DFT results

monolayer MoS₂ with 1.4 F per nm² added, recoil ejection of SF2 from the surface, individual trajectory after a 2.554 eV surface-normal kick toward the vacuum on SF₂ as a whole, linked to the slab by 3 S–Mo bonds, its S located 1.35 Å below the uppermost atom, 1.40 nm² cell at 0 K by r²SCAN molecular dynamics (remark: may be off, as the trajectory didn't conserve energy well) => Δz of SF₂ at 24.39 fs 0.560 Å, Δz of SF₂ at 83.23 fs 1.01 Å, Δz of SF₂ at 151.88 fs 1.51 Å, Δz of SF₂ at 204.19 fs 2.02 Å